RhPtCu2 in P4/mmm by DFT-r2SCAN -> lattice constant a 3.847 Å, unit-cell parameter c 3.548 Å
hexagonal AlB2N3 in P63mc, In substitutional on Al, 12.5% In doping by DFT-r2SCAN -> lattice constant a 2.761 Å, unit-cell parameter c 13.75 Å, mean dopant-site bond length (CN = 4) 1.979 Å, relative change in volume per atom 2.286 %